Calculated properties

Calculations on spinel ZnGa2O4 (Fd-3m) (+0.5% biaxial strain in the (001) plane) with DFT (PBEsol) yield a strain energy of 0.309 meV/atom and an average in-plane stress (σ$_{xx}$ + σ$_{yy}$)/2 (tensile > 0) of 1.115 GPa.
With MACE-MPA-0 (machine-learned potential), we obtain for Hg$_{3}$S$_{5}$Se$_{3}$Zn$_{5}$ (P3m1) (biaxial ε$_{∥}$ = +0.5%, (0001) plane) an average volume per atom of 24 Å^3/atom.
With hybrid DFT (HSE06), we obtain for SnHfWS6 (P3m1) an electronic DOS in a window of about ±0.2 eV centered on the Fermi energy of 0.117 states/eV per atom.
With DFT (r2SCAN), we obtain for Cd$_{3}$Hg$_{3}$S$_{2}$Te$_{4}$ (P3m1) an average volume per atom of 32 Å^3/atom.